rev-vdW-DF2//r²SCAN+rVV10 predicts that the reaction SnCl2(g) → SnCl2* (addition to dangling bonds; the Sn atom bridges the two sites) at two bonded surface atoms (bare Si and bare Si) on H-terminated Si(110) except at the reaction site (in-plane supercell area 1.25 nm²) (remark: not checked against measurements; one of the step's bonds has already formed) has an adsorption energy before reaction (negative if bound) of -0.96 eV.
r²SCAN+rVV10 gives the reaction SiH3CH3(g) → SiH2CH3* + H* (dissociative adsorption) at the two atoms of one dimer (bare Si and bare Si) on clean Si0.25Ge0.75(001) surface with (2×1) periodicity (in-plane supercell area 2.51 nm²) (remark: not checked against measurements; one random arrangement of the alloy) an adsorption energy before reaction (negative if bound) of -0.54 eV and an energy change on going from the separated reactants to the product of -2.28 eV.
r²SCAN+rVV10 gives the etch step (*O)2SiF2 + Cl2(g) → (*O)SiClF2 + *OCl (Cl2 breaking the Si-O back bond) on OH-terminated α-quartz SiO2(0001) (geminal silanols, 9.7 OH/nm²) (A_cell = 1.44 nm²) (remark: not checked against measurements) a reactant adsorption energy (negative if bound) of -0.37 eV.
rev-vdW-DF2//r²SCAN+rVV10 predicts that the reaction Ge2H6(g) → GeH3* + GeH3* (dissociative adsorption) at the two atoms of one dimer (bare Si and bare Si) on H-terminated Si(001)-(2×1) apart from the reaction site, with one Ge atom in the nearest equivalent top-layer site not bonded to the reaction site (in-plane supercell area 2.36 nm²) (remark: not checked against measurements) has an adsorption energy before reaction (negative if bound) of -0.52 eV and an energy change on going from the separated reactants to the product of -2.48 eV.
r²SCAN+rVV10 gives the reaction SiH4(g) + H* → SiH3* + H2(g) (exchange with a surface group; the molecule's Si atom gives one of its own H atoms to the leaving group, and takes the surface's) at a surface Si atom on H-covered 4H-SiC(0001) (in-plane supercell area 0.98 nm²) (remark: not checked against measurements) an adsorption energy before reaction (negative if bound) of -0.13 eV, a ΔE_rxn from the separated reactants to the separated products of 1.84 eV, a reaction energy to the adsorbed product state, referenced to the separated reactants, before desorption of 1.81 eV and a product desorption energy of 0.03 eV.
ωB97M-V//r²SCAN+rVV10 predicts that the reaction GeH2(g) + H* → GeH3* (insertion in a surface bond) at a surface Ge atom on H-covered Ge(111) (1.25 nm² cell) (remark: not checked against measurements) has an adsorption energy before reaction (negative if bound) of -0.60 eV and an energy change on going from the separated reactants to the product of -2.15 eV.
rev-vdW-DF2//r²SCAN+rVV10 gives the reaction O-H* + SiMe3(NHSiMe3) → O-SiMe3* + SiMe3(NH2) (first ligand exchange) on hydroxylated α-Al2O3(0001), with 15.3 bridging OH per nm² (1.37 nm² cell) (remark: not checked against measurements) an adsorption energy before reaction (negative if bound) of -0.69 eV, a ΔE_rxn from the separated reactants to the separated products of -0.19 eV, an overall reaction energy at the best site found, separated reactants to separated products of -0.32 eV, a reaction energy to the adsorbed product state, referenced to the separated reactants, before desorption of -0.86 eV and a product desorption energy of 0.67 eV.
rev-vdW-DF2//r²SCAN+rVV10 predicts that the reaction Ga(CH3)3(g) → Ga(CH3)2* + CH3* (dissociative adsorption; Ga(CH3)2 goes to the N atom and CH3 to the Al atom) at two bonded surface atoms (bare Al and bare N) on clean AlN (11-20) facet (in-plane supercell area 1.07 nm²) (remark: not checked against measurements) has an adsorption energy before reaction (negative if bound) of -1.98 eV and an E_rxn at the most stable site found (product vs. separated reactants) of -1.67 eV.
r²SCAN+rVV10 gives the ligand transfer F* + AlCl2(CH3) → Cl* + AlFCl(CH3), which hands Cl to a top Hf atom (originally bonded to 5 F and 1 O) on amorphous HfO2 with 6.7 F/nm² (1.19 nm² slab cell) (remark: not checked against measurements; one patch of a glass that a learned potential made; the surface is metastable, as it has a lower form) an adsorption energy before reaction (negative if bound) of -2.22 eV, a ΔE_rxn (separated reactants → separated products) of 0.01 eV, a reaction energy to the adsorbed products, referenced to the separated reactants, excluding desorption of -2.10 eV and an E_des of the gaseous product of 2.11 eV.
HSE06-D3(BJ)//r²SCAN+rVV10 with a ωB97M-V cluster correction gives the etch step (*N)2(*NH)Si(OH) + H2O(g) → (*N)(*NH)Si(OH)2 + *NH (H2O breaking the Si-N back bond (to *N)) on β-Si3N4(0001) with 6.0 × 10¹⁴ OH/cm² and 6.0 × 10¹⁴ NH/cm² (A_cell = 1.50 nm²) (remark: not checked against measurements; the surface is metastable, as it has a lower form) a reactant adsorption energy (negative if bound) of -0.57 eV and an E_rxn (product minus isolated reactants) of 0.56 eV.
ωB97M-V//r²SCAN+rVV10 gives the reaction HfCl4 → HfCl3* + Cl* (dissociative adsorption) on clean GaAs(110) (in-plane supercell area 1.35 nm²) (remark: not checked against measurements) an adsorption energy before reaction (negative if bound) of -1.28 eV and an energy change on going from the separated reactants to the product of -0.90 eV.